First-principles data

CaGa2Si2 [P-3m1, #164]; DFT (PBEsol); formation energy per atom: -0.25 eV per atom